| Formula | Space group | System | Theory | Remark | Result |
|---|---|---|---|---|---|
| transition state for the gas-phase silylation reaction SiCl(CH3)3 + Si2H6 → CH3SiCl(CH3)SiH3 + SiH3CH3 | - | along the singlet reaction coordinate | ωB97X-D3(BJ) | - | modulus of the imaginary frequency ω‡ 310 cm-1; bond length d_Si–Si of the additional intermolecular bond between the reactants 2.48 Å; Mayer bond index of the additional Si–Si bond between the reactant fragments 0.48; length of the additional Cl-Si bond between the two reactants 2.85 Å; MBO(Cl–Si) for the additional bond between reactants 1 and 2 0.15; sum of Hirshfeld charges on the atoms of the first reactant -0.09 e |
| ZrNi4P2 | P42/mnm | crystal structure from r2SCAN | PBEsol + Boltzmann transport with a constant mean free path | the same calculation in r2SCAN missed its lab check | low-field Hall coefficient R0 for H ∥ a at T = 295 K 0.715 ×10⁻¹⁰ m³/C; 295 K low-field ordinary Hall coefficient (B along c, electrons negative, holes positive) -0.027 ×10⁻¹⁰ m³/C; directional mean of the ordinary Hall coefficient for ωcτ ≪ 1 at 295 K (RH < 0 for electrons) 0.468 ×10⁻¹⁰ m³/C |
| Ga2O3 (amorphous) | - | O atom (bonded to 3 Ga; 3.47 Å from the defect) at an O vacancy holding two H (charge +2; as one H on metal and a hydroxyl; the missing O was bonded to 4 Ga; nearest metals Ga at 1.8 Å, Ga at 2.1 Å, Ga at 2.2 Å, Ga at 2.4 Å and Ga at 3.3 Å) | LAK on r²SCAN geometries | such values missed their lab check; a learned potential made the glass | ¹⁷O C_Q 3.29 MHz |
| scandium on the Al sublattice at the Σ5 (210)[001] symmetric tilt grain boundary in L1₂-ordered Al3Sc | - | GB solute coverage = 0.89 atoms nm⁻² | PBEsol | not checked against measurements | segregation energy at the most favourable site relative to the corresponding bulk Al3Sc site, negative if bound -0.55 eV |
| reactant complex of the gas-phase reaction HfCpCl3 + Si(OH)(OSiH3)3 → Hf(OSi(OSiH3)3)Cl3 + CpH | - | singlet; second reactant: a molecular model of a lone silanol; surface modeled: silica | ωB97X-D3(BJ) | - | hafnium–carbon distance for the bond that the reaction cleaves 2.46 Å; MBO of the Hf–C bond that breaks in the reaction 1.93; hydrogen–oxygen distance for the bond that the reaction cleaves 0.97 Å; MBO of the H–O bond that breaks in the reaction 0.86; Hf–O distance (bond formed in the reaction) 2.30 Å; Hf-O Mayer bond order (bond formed by the reaction) 0.37 |
| diffusion of Cu along the boundary of a Σ7 (321)[-111] symmetric tilt bicrystal of fcc Al | - | - | r2SCAN | this method missed its lab check | diffusion activation energy along [-111], including any defect formation 1.10 eV; diffusion activation energy along [1-45], including any defect formation 1.10 eV; change in diffusion activation energy from bulk to boundary (direction of lowest activation energy) -0.28 eV; activation energy in the easiest direction minus the bulk value, plus the segregation energy -0.73 eV |
| OH-terminated amorphous Al2O3 (7.2 OH nm⁻²) | - | reaction O-H* + MoO2Cl2 → O-MoO2Cl* + HCl at a full inhibitor layer of hexamethyldisilazane (bound by SiMe3(NHSiMe3) + H* → SiC3H9* + SiC3H11N; 2.7 per nm²), less one molecule per cell,, cell footprint 1.11 nm² | rev-vdW-DF2//r²SCAN+rVV10 | not checked against measurements; one patch of a glass that a learned potential made; the slab has a lower form | TS energy relative to separated reactants 0.12 eV; activation barrier relative to the adsorbed state 1.08 eV; reaction energy with the products still adsorbed, referenced to the separated reactants -0.47 eV; overall reaction energy, separated reactants to separated products -0.12 eV |
| amorphous In-Zn oxide (In:Zn = 1:5) | - | In atom (neighbours O at 2.08, 2.17, 2.18, 2.23, 2.26 and 2.31 Å; nearest metal Zn at 2.85 Å; 4.32 Å from the defect) at an O vacancy (charge +1; the missing O was bonded to 2 In and 2 Zn; nearest metals Zn at 2.0 Å, In at 2.3 Å, Zn at 2.5 Å, In at 2.9 Å and Zn at 3.3 Å) | r2SCAN | not checked against measurements; a learned potential made the glass; it may ionize in a larger cell; this method's Ga and In couplings were 30 to 70% too small in two measured radicals; the isotropic part lacks core polarization; this form is never the stable one in HSE06 | A_iso(¹¹⁵In) 197 MHz; ¹¹⁵In HFCC (smallest-magnitude principal component) 196 MHz; principal ¹¹⁵In hyperfine coupling constant of intermediate magnitude 196 MHz; strongest principal hyperfine coupling to the indium-115 nucleus 200 MHz |
| InGaZnO4 in a low-density amorphous state at 5.53 g/cm³ | - | O atom (bonded to 2 In and 1 Zn; 3.16 Å from the defect) at an O vacancy holding two H (charge 0; as two H on metals; the missing O was bonded to 3 In and 1 Ga; nearest metals Ga at 1.9 Å, In at 2.3 Å, In at 2.4 Å, In at 2.8 Å and In at 3.6 Å) | HSE06 on r²SCAN geometries | such values missed their lab check; a learned potential made the glass; includes a lasting rearrangement of the glass | ¹⁷O C_Q 5.67 MHz |
| OH adsorbed on TiN(111), with a full layer of NH in the places of the next N | - | coverage 1.08 per nm², intact | RPBE | not checked against measurements; an idealized termination; a bond of the surface opens | adsorption energy E_ads (negative = exothermic) -2.85 eV |
| Sc_Hf–V_O pair at the 180° (010) DW in polar o-phase Hf0.5Zr0.5O2 (Pca2_1) | - | with the tetragonal pattern reversed and the polar layers in register, which is locally Pbca, cations ordered in planes that alternate along c, charge +1, defect at (0, 0, 0) and (0.25, -0.25, 0.25) of the non-polar parent's cell, 3-fold O site, one defect per 53 Å² of wall | r²SCAN+rVV10 | - | shortest scandium bond at the most stable domain-wall position 2.00 Å; net Bader charge of Sc at its preferred position at the wall 2.11 e; minimum Sc bond length in the lower-energy domain 2.00 Å; Bader charge of Sc in its preferred domain 2.11 e |
| amorphous In-Ga-O with In:Ga = 2:1 | - | H atom (neighbours In at 1.81 Å (which has 6 O), In at 2.20 Å (5 O); nearest O at 2.55 and 2.55 Å) at interstitial H (charge -1; as H on metal; nearest metals In at 1.8 Å, In at 2.2 Å, In at 2.5 Å, In at 3.0 Å and In at 3.2 Å) | LAK on r²SCAN geometries | such values missed their lab check, which had only other elements; a learned potential made the glass; usually not the lowest form at this charge; includes a lasting rearrangement of the glass | ²H NMR quadrupolar coupling parameter C_Q 0.048 MHz; electric-field-gradient (EFG) asymmetry η 0.42 |